AlCuRh2 [Fm-3m] / SCAN / V/N: 12.7 Å³/atom
ordered InAs0.25P0.25Sb0.5 [I-4], +2% uniaxial strain along [001] / MACE-MPA-0+D3(BJ) (machine-learned potential) / V/N: 30.7 Å³/atom